[hybrid DFT (HSE06)] In_P near the Al2O3/InP(001) interface with In termination of the InP, 1.1 Å into the InP from interface 2, the lower cation-terminated (001) face of InP against Al2O3, at a site bonded to 4 In (remark: one site in one model; this method missed its lab check): isotropic In-115 hyperfine coupling of the atom with the most spin (charge state +1) = 3062.0 MHz
[hybrid DFT (HSE06)] interstitial hydrogen near the interface of a HfO2 layer on In-terminated InP(001), 1.3 Å into the InP from interface 2, the lower cation-terminated (001) face of InP against HfO2, bonded to 1 O at charge +1, bonded to 1 Hf + 1 In at charge -1 (remark: one site in one model; this method missed its lab check): isotropic In-115 hyperfine coupling of the atom with the most spin (charge state 0) = 2317.9 MHz